Simulation summary

According to DFT (r2SCAN), Mg$_{8}$RuIr$_{7}$F$_{48}$ in #148 has a shear modulus of elasticity of 29 GPa and a modulus of elasticity of 66 GPa. At the DFT (r2SCAN) level, NbFe$_{3}$Ni$_{12}$ in #123 shows a ΔE for the lowest-energy site swap of two unlike atoms of 0.56 eV. According to r2SCAN+rVV10, Ca$_{2}$Pd$_{2}$Bi in #71 has a crystal density of 7.21 g/cm³, a cohesive energy of 3.96 eV per atom and a N(E$_{F}$) of 0.35 per eV per atom. At the r2SCANh level, TlAg7Zn16B8O32 in I-42m shows a ΔH$_{f}$ of -1.65 eV per atom.